DFT results

Q: What does OFR2 give for tetragonal Cu1 F6 Zr1 in No. 87 (remark: doubtful: it includes the strain energy of another functional's geometry)?
A: The relative energy vs. the P-3 polymorph is -85.26 meV per atom.